## IrP2O6 [C2/c]
r2SCAN+rVV10 results
volume: 12 Å³/atom

## O1 Ta3 V1 [#8]
r2SCAN results
volume: 15 Å³/atom

## Ba7 Cu1 Nb16 O48 [#1]
r2SCANh results
volume: 14 Å³/atom

## B1 C3 Sc3 [#123]
r2SCAN+rVV10 results
volume: 12 Å³/atom

## In3 Nb2 O4 [#166]
r2SCAN+rVV10 results
volume: 15 Å³/atom

## Cs3Sc8Zr3Se16 [R3m]
PBEsol results
volume: 25 Å³/atom

## C2 In2 Mo2 Ti1 [#194]
r2SCAN results
volume: 14 Å³/atom

## CrAlB4 [P6/mmm]
r2SCAN results
volume: 8 Å³/atom

## Cs2 S3 Sb2 Te1 [#2]
r2SCAN+rVV10 results
volume: 34 Å³/atom

## B2 Hg1 O6 Zr1 [#148]
r2SCAN results
volume: 11 Å³/atom

## NaLiMg3Zn3Be4Sc2Se14 [Pm]
HSEsol results
volume: 20 Å³/atom

## La5 N4 O3 Sr2 [#139]
r2SCAN+rVV10 results
volume: 18 Å³/atom